Ag7AuF12 in Immm by DFT-r2SCAN => states at the Fermi level per eV per atom of its element (Ag 4d) 0.36, states at the Fermi level per eV per atom of its element (Au 5d) 0.081, states at the Fermi level per eV per atom of its element (F 2p) 0.11
orthorhombic YPdGa3 in Pnma, #62 by DFT-r2SCAN => states at the Fermi level per eV per atom of its element (Y 4d) 0.64, states at the Fermi level per eV per atom of its element (Pd 4d) 0.17, states at the Fermi level per eV per atom of its element (Ga 4s) 0.035, states at the Fermi level per eV per atom of its element (Ga 4p) 0.27
tetragonal LaY5Ag4 in P4/mmm, #123 by DFT-r2SCAN => states at the Fermi level per eV per atom of its element (La 5d) 1.57, states at the Fermi level per eV per atom of its element (La 4f) 0.16, states at the Fermi level per eV per atom of its element (Y 4d) 0.90, states at the Fermi level per eV per atom of its element (Ag 4d) 0.053
tetragonal Zr6MoRh in I4/mmm, #139 by DFT-r2SCAN => states at the Fermi level per eV per atom of its element (Zr 4d) 0.93, states at the Fermi level per eV per atom of its element (Mo 4d) 0.95, states at the Fermi level per eV per atom of its element (Rh 4d) 0.51
tetragonal DyNi2Ge2 in I4/mmm, #139 by DFT-r2SCAN => states at the Fermi level per eV per atom of its element (Dy 5d) 0.67, states at the Fermi level per eV per atom of its element (Ni 3d) 0.77, states at the Fermi level per eV per atom of its element (Ge 4s) 0.038, states at the Fermi level per eV per atom of its element (Ge 4p) 0.31
tetragonal HfVGe in P4/nmm, #129 by DFT-r2SCAN => states at the Fermi level per eV per atom of its element (Hf 5d) 0.41, states at the Fermi level per eV per atom of its element (V 3d) 0.71, states at the Fermi level per eV per atom of its element (Ge 4s) 0.003, states at the Fermi level per eV per atom of its element (Ge 4p) 0.045
orthorhombic Mg2Pd6P in Immm, #71 by DFT-r2SCAN => states at the Fermi level per eV per atom of its element (Pd 4d) 0.33, states at the Fermi level per eV per atom of its element (P 3p) 0.66
monoclinic Pd3Te4 in C2/m, #12 by DFT-r2SCAN => states at the Fermi level per eV per atom of its element (Pd 4d) 0.28, states at the Fermi level per eV per atom of its element (Te 5s) 0.034, states at the Fermi level per eV per atom of its element (Te 5p) 0.49